First-principles data

According to r²SCAN, the (001) surface of ZrCuSn2 (space group P4/nmm) has a specific surface energy of 1.13 J/m².
At the strained cells' stresses (r2SCAN+rVV10) level, PbSc2Te4 (space group C2/m) (temperature: 300, carriers: electrons, doping: 19) shows a longitudinal modulus used as AMSET input of 67 GPa.
At the Boltzmann equation in r2SCAN+rVV10 level, rhenium ditelluride (space group P-1, triclinic) shows an off-diagonal fraction κOD/κL at 300 K (BTE, r2SCAN) of 0.49 %, a κL,max/κL,min at 300 K (r2SCAN, BTE) of 12.52, a 300 K lattice thermal conductivity (LTC) in the lowest-κ direction from r2SCAN Boltzmann transport calculations of 1.87 W m-1 K-1, a r2SCAN BTE mode-averaged phonon linewidth normalized by frequency at 300 K of 0.36 % and a κl,avg (300 K, phonon BTE, r2SCAN) of 15.29 W m-1 K-1.
At the r²SCAN level, Sn₂Ti (space group Fddd, orthorhombic) shows a modulus of rigidity (G) of 38 GPa and a tensile modulus of 96 GPa.